Simulation summary

clean monoclinic HfO2(-111) surface, surface Hf atom (bonded to 6 O, and to Cl of the adsorbate; 1.3 Å below the adsorbate-free surface's top heavy atom; one of 2 alike) beside reacted SiH3Cl (split into SiH3 (on O) and Cl (on Hf)), areal coverage of 0.76 per square nanometer by r2SCAN ΔSCF on r2SCAN+rVV10 geometries (remark: its lab check passed, but had no case like this; its calibration, in a metal, may not carry over; other products may be lower; less sure for a transition metal in a compound) => core-level Hf 4f7/2 binding energy (from the vacuum level of the adsorbate-free surface, calibrated to one measured line) 21.72 eV